DFT results

Mo8Cr (space group I4/mmm, no. 139)
functional: SevenNet-l3i5 (machine-learned potential)
polycrystalline shear modulus in the Voigt-Reuss-Hill approximation: 36.32 GPa
aggregate Young's modulus Y (VRH): 104.2 GPa
C11: 339.4 GPa
C12: 221.5 GPa
C13: 223.6 GPa
C33: 354.1 GPa

Na9Ta2VTe12 (space group P3m1, no. 156)
functional: PET-MAD-S 1.6 (machine-learned potential)
polycrystalline shear modulus in the Voigt-Reuss-Hill approximation: 6.67 GPa
aggregate Young's modulus Y (VRH): 18.12 GPa
highest Γ-point phonon frequency of the simulation cell: 310.7 cm-1
Poisson's ratio from the Hill-averaged bulk and shear moduli: 0.357
isotropic aggregate V_P: 2.519 km/s
aggregate shear-wave velocity V_S: 1.186 km/s

Sc8Se6Te5S (space group Pm, no. 6)
functional: MACE-MPA-0+D3(BJ) (machine-learned potential)
polycrystalline shear modulus in the Voigt-Reuss-Hill approximation: 23.05 GPa
aggregate Young's modulus Y (VRH): 54.80 GPa
highest Γ-point phonon frequency of the simulation cell: 301.9 cm-1
mixing enthalpy with respect to R-3m Sc4Se3Te3 and R-3m Sc4Se3S3: 4.967 meV per atom
Poisson's ratio from the Hill-averaged bulk and shear moduli: 0.189

K2HOCl (space group P21/m)
functional: SevenNet-0 (machine-learned potential)
polycrystalline shear modulus in the Voigt-Reuss-Hill approximation: 5.70 GPa
aggregate Young's modulus Y (VRH): 15.23 GPa
Poisson's ratio from the Hill-averaged bulk and shear moduli: 0.335
isotropic aggregate V_P: 3.444 km/s
aggregate shear-wave velocity V_S: 1.716 km/s
Debye temperature (elastic): 203.4 K